| compound | symmetry | system | functional | d(Si–N) of the most stretched bond at tensile strain ε = 12.5% [Å] | d(Si–N) of the most stretched bond at tensile strain ε = 15% [Å] | d(Si–N) of the most stretched bond at tensile strain ε = 17.5% [Å] | d(Si–N) of the most stretched bond at tensile strain ε = 20% [Å] | d(Si–N) of the most stretched bond at tensile strain ε = 22.5% [Å] | d(Si–N) of the most stretched bond at tensile strain ε = 25% [Å] |
|---|---|---|---|---|---|---|---|---|---|
| Si3N4 | P31c | α-Si3N4-type structure, in tension along [0001], other stresses relaxed | r2SCAN meta-GGA | 1.833 | 1.858 | 1.887 | 1.918 | 1.956 | 2.021 |